DFT results

| compound | case | functional | remark | result |
|---|---|---|---|---|
| freestanding (111) membrane of 5 cation layers taken from the rhombohedral R3 polymorph of HfO₂ | indexed on a 5.1 × 5.1 × 5.1 Å cell, with 1 × (OH⁻ added on the positive face and H⁺ added on the negative face) per 44 Å² cell, faces named by its polarization as cut | r2SCAN on r2SCAN+rVV10 geometries | not checked against measurements; the film left that phase as it relaxed, and what it became depends on the search; sensitive to the arrangement of H | vacuum level difference between the polar faces (positive minus negative) 0.55 eV |
| freestanding ZrO₂ membrane with (001) faces and 8 cation layers, derived from the polar oIII polymorph (Pca2_1) | polar axis c, with 1 × (OH⁻ added on the positive face and H⁺ added on the negative face) per 27 Å² cell | LDA on r2SCAN+rVV10 geometries | not checked against measurements; sensitive to the arrangement of H | vacuum level difference between the polar faces (positive minus negative) 0.12 eV |
| freestanding Hf₀.₅Zr₀.₅O₂ membrane with (011) faces and 4 cation layers, derived from the polar oIII polymorph (Pca2_1) | polar axis c, Hf and Zr in alternate planes, with 3 H2O taken up on each face and 1 × (H⁺ taken off on the positive face and H⁺ added on the negative face) per 37 Å² cell | HSE06 on r2SCAN+rVV10 geometries | not checked against measurements; sensitive to the arrangement of H | vacuum level difference between the polar faces (positive minus negative) 0.92 eV; ionisation potential shift relative to the clean slab (measured from the bulk valence band maximum, averaged over the two faces) -0.01 eV |
| substrate-free film of 6 cation layers cut parallel to (0001) from a wurtzite-type AlN crystal (P63mc) | 2×2 cell, with 2 × (Cl⁻ added on the positive face and H⁺ added on the negative face) per 33 Å² cell | r2SCAN+rVV10 | not checked against measurements; sensitive to the arrangement of H | vacuum level difference between the polar faces (positive minus negative) -1.12 eV |